Computed values

crystal & case & functional & remark & lower limit of log10 of the uptake rate on Mo(110) over that on SiO2 (150 °C) & lower limit of log10 of the uptake rate on Mo(110) over that on SiO2 (250 °C) & lower limit of log10 of the uptake rate on Mo(110) over that on SiO2 (350 °C) & upper limit of log10 of the uptake rate on Mo(110) over that on SiO2 (150 °C) & upper limit of log10 of the uptake rate on Mo(110) over that on SiO2 (250 °C) & upper limit of log10 of the uptake rate on Mo(110) over that on SiO2 (350 °C) \\
\hline
bare Mo(110) surface relative to amorphous SiO$_2$ with 4.1 OH nm⁻² & initial uptake of (1-ethyl-1,4-cyclohexadiene)(ethylbenzene)ruthenium with no inhibitor, precursor gas at 10 Pa & transition-state theory on rev-vdW-DF2//r²SCAN+rVV10 (no better than guessing on published processes) & this method missed its lab check on sticking probabilities; first steps on ideal surfaces, not a film's selectivity; one patch of a glass that a learned potential made; the limits are for a further step that takes 1 s or no time; the reference surface relaxed to a lower form; the slab has a lower form; this approach missed its lab check on selectivity; uptake on Mo(110) may be too high; uptake on SiO2 is rough & 0.5 & 1.4 & 2.1 & 6.6 & 9.2 & 9.3 \\